With PBEsol+DMFT, we obtain for Sc substituting for Ba in BaTiO3 (space group P21/m) (1 in 6) a maximum dynamically screened moment of a d shell in the paramagnetic state of 0.839 Bohr magnetons and a largest instantaneous d-shell magnetic moment of 1.393 Bohr magnetons.